Simulation summary

According to optB88-vdW on rev-vdW-DF2 geometries, an ordered monolayer of the alkyne C8H6 (R-C≡CH → RCC* + ½ H2, R = phenyl) on bare TiN(100) surface (1-molecule cell, 3.74 molecules/nm²) (remark: not checked against measurements) has a reaction energy per molecule (from the uncoated surface and the gas, negative if favourable) of -0.90 eV.
At the optB88-vdW on rev-vdW-DF2 geometries level, an ordered monolayer of the aminosilane C14H16F17NSi (O-H* + R-SiMe2(NMe2) → O-SiMe2R* + HNMe2, R = 1H,1H,2H,2H-perfluorodecyl) on α-quartz SiO2(10-10) with 7.6 vicinal silanols per nm² (2.55 molecules per nm², 2 per cell) (remark: not checked against measurements) shows a reaction energy per molecule (from the uncoated surface and the gas, negative if favourable) of -1.73 eV.